Calculated properties

InAlS3 [#8], isolated sheet, 3 layers thick
functional: PBE+D3(BJ)
remark: doubtful
valence band maximum below the vacuum level: 6.51 eV

FeCoNi [#156], (11-20) face, 6.0-Å-thick slab
functional: EAM (force field)
surface energy γ: 1.74 J m⁻²

InAlSb2 [P3m1], (11-20) surface, 4.5 Å film
functional: r²SCAN
nearest-neighbor distance averaged over all atoms: 2.669 Å
film thickness t from the outermost nuclear positions: 3.010 Å
shortest interatomic contact: 2.628 Å

BiSbTe3, Ti substituting for Sb in a sheet, 1 in 4
functional: BLYP
remark: doubtful
valence band maximum below the vacuum level: 3.77 eV

TaV4Mo [#216], neutral tantalum vacancy, 24 atoms/cell
functional: GGA-PBEsol
mean outward relaxation of the nearest neighbours around the defect: -0.006 Å
maximum host-atom displacement: 0.110 Å

WMoN2 [P3m1], (11-20) surface, 4.4 Å film
functional: GGA-PBE
surface energy γ: 1.29 J m⁻²

orthorhombic GeS [Pnma], sheet, 2 layers
functional: rev-vdW-DF2
cleaving energy: 0.49 J m⁻²

HfZr3CN3 [I4mm], O substituting for N (next to 1 Hf and 5 Zr), 16.7% O
functional: RPBE
mean density of states in a window of roughly ±0.4 eV centred on E_F: 0.274 states/eV per atom